gas-phase reaction SnCl3(NHtBu) → SnCl3(NH2) + Me2C=CH2
functional: ωB97M(2)//PBE0-D3(BJ)
remark: not checked against measurements
ΔH_298K for the reaction: 75.8 kJ/mol